DFT results

Compound & Space group & Theory & Result \\
\hline
Ba$_2$Sr$_3$Ga$_5$Sn & P$\bar{6}$m2 & r2SCAN meta-GGA & N(E$_F$) 0.20 per eV per atom \\
Pd$_{15}$AgSn$_4$ & P4/mmm & r2SCAN meta-GGA & Fermi-level DOS including spin-orbit effects 0.59 per eV per atom \\